Computed values

ZnCd3S2Se2 (space group Fmm2) / PET-OMat-S (machine-learned potential) / ΔH_mix relative to Cd2SSe (P-4m2) and Zn2SSe (P-4m2): 5.725 meV atom⁻¹